Calculated properties

According to GGA-PBE, hexagonal tungsten mononitride in #187 (strained +5.4% in shear between [11-20] and [0001]) has a density of states within about 0.2 eV of the Fermi level of 0.539 states/eV per atom, a mean Fermi velocity of 6.575 10⁵ m/s, an energy relative to the unstrained cell of 10.64 meV/atom and a shear stress of 5.823 GPa.
According to DFT-LDA, CoNiTe2 in #164 has a density of states within about 0.2 eV of the Fermi level of 0.737 states/eV per atom and a mean Fermi velocity of 3.532 10⁵ m/s.
At the DFT-LDA level, WO2Br in #123 shows a density of states within about 0.2 eV of the Fermi level of 0.438 states/eV per atom and a mean Fermi velocity of 5.963 10⁵ m/s.
At the PW91 level, L12 TiCo3 (at a pressure of 16 GPa) shows a density of states within about 0.2 eV of the Fermi level of 1.141 states/eV per atom, a mean Fermi velocity of 2.680 10⁵ m/s and a spin polarisation near the Fermi level of -20.85 %.
According to PW91, Mo6CoIr in #200 (+1.5% biaxial strain parallel to (111), zero out-of-plane strain) has a density of states within about 0.2 eV of the Fermi level of 1.276 states/eV per atom, a spin polarisation near the Fermi level of -10.93 % and a largest spin moment on one atom of 1.244 μB.
At the GGA-PBE level, Ga5PSb4 in #160 (remark: doubtful) shows a density of states within about 0.2 eV of the Fermi level of 0.041 states/eV per atom.
According to GGA-PBEsol, InBP2 in #156 (uniaxially strained by +1% along [0001]) has a density of states within about 0.2 eV of the Fermi level of 0.161 states/eV per atom, a mean Fermi velocity of 3.944 10⁵ m/s, an energy relative to the unstrained cell of 1.270 meV/atom and a uniaxial stress, positive in tension of 2.227 GPa.
According to GGA-PBEsol, HfWTe8 in #89 has a density of states within about 0.2 eV of the Fermi level of 0.280 states/eV per atom.
At the RPBE level, Pd3AuBiSn in #156 shows a density of states within about 0.2 eV of the Fermi level of 0.511 states/eV per atom.
According to GGA-PBEsol, PtWSe4 in P3m1 (remark: doubtful) has a density of states within about 0.2 eV of the Fermi level of 0.194 states/eV per atom.
According to GGA-PBEsol, D022 tantalum trialuminide has a density of states within about 0.2 eV of the Fermi level of 0.157 states/eV per atom and a mean Fermi velocity of 3.501 10⁵ m/s.
According to MS2, a two-dimensional crystal of FeBi2Se4 (biaxially strained in plane by +3%) has a density of states within about 0.2 eV of the Fermi level of 0.440 states/eV per atom, a spin polarisation near the Fermi level of -73.95 % and a largest spin moment on one atom of 3.287 μB.
At the GGA-PBE level, PtIr2Al6 in #47 (+1% equibiaxial strain in (001)) shows a density of states within about 0.2 eV of the Fermi level of 0.409 states/eV per atom.
At the GGA-PBEsol level, β-tin in #141 (+1.5% equibiaxial strain in (001)) shows a density of states within about 0.2 eV of the Fermi level of 0.476 states/eV per atom, a mean Fermi velocity of 12.83 10⁵ m/s, an energy relative to the unstrained cell of 3.695 meV/atom and a mean in-plane stress, positive in tension of 1.584 GPa.
At the GGA-PBEsol level, MnCo7 in #123 (uniaxially strained by +4.5% along [100]) (remark: doubtful) shows a density of states within about 0.2 eV of the Fermi level of 1.544 states/eV per atom, a spin polarisation near the Fermi level of -21.41 %, a largest spin moment on one atom of 1.835 μB and an energy relative to the unstrained cell of 12.56 meV/atom.
According to GGA-PBE, CuCoSe2 in P3m1 (remark: not the ground state) has a density of states within about 0.2 eV of the Fermi level of 0.866 states/eV per atom, a mean Fermi velocity of 3.401 10⁵ m/s, a spin polarisation near the Fermi level of 13.42 % and a largest spin moment on one atom of 1.164 μB.
According to GGA-PBEsol, Zr5C2N3 in #12 (+1.5% [100] uniaxial strain, lateral dimensions fixed) has a density of states within about 0.2 eV of the Fermi level of 0.280 states/eV per atom, an energy relative to the unstrained cell of 3.994 meV/atom and a uniaxial stress, positive in tension of 7.058 GPa.
According to AM05, Zn2C in #58 (lattice fixed to that of Cu2C) has a density of states within about 0.2 eV of the Fermi level of 0.086 states/eV per atom.
At the DFT-LDA level, WNbS4 in #187 (lattice fixed to that of WReS4) shows a density of states within about 0.2 eV of the Fermi level of 0.409 states/eV per atom.
According to r²SCAN, ScAuGe in #186 (remark: doubtful) has a density of states within about 0.2 eV of the Fermi level of 0.132 states/eV per atom.
According to r²SCAN, AuTe2I in #51 (uniaxially strained by -1.6% along [010]) (remark: doubtful) has a density of states within about 0.2 eV of the Fermi level of 0.085 states/eV per atom.
According to GGA-PBE, ZrTi3Si4 in #6 (-3% equibiaxial strain in (001)) has a density of states within about 0.2 eV of the Fermi level of 0.339 states/eV per atom, an energy relative to the unstrained cell of 25.25 meV/atom and a mean in-plane stress, positive in tension of -8.574 GPa.
According to GGA-PBEsol, WTi4C5 in #166 has a density of states within about 0.2 eV of the Fermi level of 0.246 states/eV per atom.
According to MS2, zinc blende gallium bismuthide (uniaxially strained by -1.6% along [001]) (remark: doubtful: the k-mesh, or the interpolation on it, may be too coarse) has a density of states within about 0.2 eV of the Fermi level of 0.099 states/eV per atom.
According to GGA-PBE, Ir2Co3Ni in #12 (+2.4% [001] uniaxial strain, lateral dimensions fixed) has a density of states within about 0.2 eV of the Fermi level of 1.283 states/eV per atom, a spin polarisation near the Fermi level of -24.37 % and a largest spin moment on one atom of 1.711 μB.
At the DFT-LDA level, Cr2PBr2I in #25 (opposite spins on successive (010) layers) shows a density of states within about 0.2 eV of the Fermi level of 0.478 states/eV per atom, a spin polarisation near the Fermi level of -6.22 % and a largest spin moment on one atom of 2.753 μB.
At the r²SCAN+rVV10 level, zirconium disilicide in #139 shows a density of states within about 0.2 eV of the Fermi level of 0.710 states/eV per atom and a mean Fermi velocity of 5.151 10⁵ m/s.
At the MS2 level, ScHf2Nb in #25 (-3% biaxial strain parallel to (001), zero out-of-plane strain) shows a density of states within about 0.2 eV of the Fermi level of 0.895 states/eV per atom, a mean Fermi velocity of 3.063 10⁵ m/s, an energy relative to the unstrained cell of 33.65 meV/atom and a mean in-plane stress, positive in tension of -8.719 GPa.
According to optB88-vdW, AgNi2Al in #216 (at a pressure of 3 GPa) has a density of states within about 0.2 eV of the Fermi level of 0.560 states/eV per atom and a mean Fermi velocity of 5.811 10⁵ m/s.
At the GGA-PBE level, a two-dimensional crystal of Hf4SSeTe6 shows a density of states within about 0.2 eV of the Fermi level of 0.162 states/eV per atom.
According to r²SCAN, Ni3CuAl4 in R-3m (+2% biaxial strain in the (0001) plane, other dimensions held) has a density of states within about 0.2 eV of the Fermi level of 0.335 states/eV per atom.
According to optB86b-vdW, indium(III) nitride in #187 has a density of states within about 0.2 eV of the Fermi level of 0.192 states/eV per atom and a mean Fermi velocity of 3.783 10⁵ m/s.